hafnium pentatelluride [Cmcm], at 600 kelvin; r2SCAN+rVV10; lattice thermal conductivity (k_L) 1.1 W m⁻¹ K⁻¹; κ_L (isotopically pure) 1.1 W m⁻¹ K⁻¹; κ_ph with boundary scattering for 100 nm grains 0.91 W m⁻¹ K⁻¹; lattice thermal diffusivity α_L 0.88 mm²/s; constant-volume heat capacity 1.22 MJ/(m³ K); heat-capacity-weighted anharmonic linewidth (% of frequency) 3.4
YInO3 [Pnma]; r²SCAN; nearest-neighbour In–O distance 2.13 Å; nearest-neighbour Y–O distance 2.22 Å